Simulation summary

Calculations on monoclinic In1 O4 Ru1 (P21/c, No. 14) with r²SCAN yield a maximum on-site magnetic moment of 1.43 μ_B, a magnetisation μ0M of 0.00 T and an energy gain of the FM state over the most stable alternative spin configuration of -129 meV per magnetic atom.

Calculations on rhombohedral Li8 Rh1 S6 (R-3, No. 148) with r²SCAN yield a maximum on-site magnetic moment of 0.35 μ_B, a magnetisation μ0M of 0.05 T, a magnitude of the spin polarization at the Fermi level of 71 % and an energy gain of the FM state over the most stable alternative spin configuration of 24 meV per magnetic atom.